Calculated properties

r2SCAN run on Ba2Ge2InMg in Pmm2, orthorhombic finished: DOS within ~0.4 eV of E_F = 0.412 states/eV per atom
PBE run on HfO8TiV2 in Cm, monoclinic finished: calculated largest energy gap near the Fermi level = 1.919 eV, calculated electronic gap between occupied and empty levels = 0.336 eV
r2SCAN run on TlVO3 in Pbcm finished: volume = 16.7 Å^3/atom
HSE06@PBE run on In2TeSe in Cm finished: calculated minimum direct band gap = 0.695 eV
PET-OMat-S (machine-learned potential) run on NiTe2Zn in P-3m1, trigonal, (10-10) facet, 7.3 Å film finished: E_surf = 0.20 J/m²
PBEsol run on Al9BaNi2 in P6/mmm, hexagonal finished: volume = 17.7 Å^3/atom
optB88-vdW run on Co3Cu3Pt2 in P-4m2, tetragonal finished: DOS within ~0.4 eV of E_F = 1.018 states/eV per atom, spin polarization around the Fermi energy = -60.40 %, maximum site-projected spin moment = 1.697 Bohr magnetons
vdW-DF-C09 run on C5NbTa4 in C2/m, monoclinic, (100) facet, 13.7 Å film finished: DOS within ~0.2 eV of E_F = 0.274 states/eV per atom
r2SCAN+rVV10 run on Na2S3 in Cmc2_1, orthorhombic finished: effective mass of electrons = 0.51 m_0
PBEsol+D3(BJ) run on Bi2Te3, 2D sheet finished: conduction band minimum below the vacuum level = 4.36 eV
PBEsol run on CZr, (001)-oriented slab, about 9 Å thick finished: vacuum work function = 3.99 eV
HSE06 run on brookite TiO2 in Pbca, (010) surface, 13.8 Å film finished: calculated minimum direct band gap = 3.793 eV [experimental value: bulk TiO2 (brookite, Pbca): band gap 3.0 eV]
PBEsol run on Cr2O8PbSn in Immm, orthorhombic finished: magnetization M = 0.33 μB per atom
PBEsol run on Ge5SSe2Te2 in Cm, monoclinic, (010) facet, 4.0 Å film finished: ionization energy = 4.92 eV
HSE03 run on Tl3Br2I in P-6m2, (11-20) surface, 9.1 Å film finished: calculated electronic band gap = 2.86 eV
r2SCAN run on GeO4Si in C2, monoclinic, (001) facet, 12.7 Å film finished: E_surf = 1.39 J/m²
PBEsol run on Ge3Si3N8 in P-6, Sb substituting for Si, 1 in 6 finished: unit cell dimension a = 7.858 angstrom, cell parameter along the c axis = 3.066 angstrom, average distance from the dopant site to its 4 nearest neighbors = 2.038 angstrom, change in average atomic volume = 4.069 %
PET-OMat-S (machine-learned potential) run on Cs4Cd3PbBr12 in Im-3m finished: shear sound speed (polycrystalline) = 1.439 km s⁻¹, θ_D from the mean sound velocity = 143.5 K
rSCAN run on Sn2Ge6S3Se5 in Pm (remark: doubtful: it includes the strain energy of another functional's geometry) finished: E_form = -0.27 eV atom⁻¹
PBE run on Ge3Si in Cm, monoclinic, Si_{i}^{×}, 36-atom cell finished: calculated electronic gap between occupied and empty levels = 0.000 eV
PBE run on zinc-blende CTi, (110) facet, 10.0 Å film finished: E_surf = 1.88 J/m² [experimental value: CTi (Fm-3m): mean surface energy 1.19 J/m² (face)]
GFN1-xTB (tight binding) run on Si5Sn in P2/m, monoclinic finished: bulk modulus B_0 = 79 GPa
PBEsol run on CoNiSi4 in P4/mmm, tetragonal, (101) facet, 12.3 Å film finished: vacuum work function = 4.96 eV
PBEsol run on As2Ga3Sb in P3m1, trigonal, (11-20) facet, 8.2 Å film finished: conduction band minimum below the vacuum level = 4.03 eV